Simulation summary

Task: estimate the r2SCAN+rVV10 result for KTlHfCl6 (potassium thallium hafnium chloride) (P-31c).
Answer: Cl 3p orbital occupancy per atom 5.5 and centre of gravity of the occupied Cl 3p states with respect to the top of the valence band -1.93 eV

Task: estimate the r2SCAN+rVV10 result for In2Se (indium selenide) (C2/m).
Answer: ε″ (interband, 3 eV) 20 and ε″ (interband, 5 eV) 4.6